Simulation summary

PET-OMAD-S (machine-learned potential) run on cubic PtSi2 [#225] finished: E_form = -0.50 eV atom⁻¹
vdW-DF-cx run on tetragonal Sr4SbBiO [#107] (remark: doubtful: it includes the strain energy of another functional's geometry) finished: E_form = -1.77 eV atom⁻¹